DFT results

- clean β2(2×4) reconstruction of GaAs(001), neutral B atom on Ga's site, 2.55 nm² cell: r²SCAN+rVV10 mean length of the B atom's bonds to the host (in the second atomic layer (a fourfold site)) 2.16 Å, mean length of the B atom's bonds to the host (in the second atomic layer (a threefold site)) 2.04 Å, ⟨d(B–host)⟩, layer 4 2.14 Å, average bond length between a B atom in the sixth atomic layer and its host neighbors 2.15 Å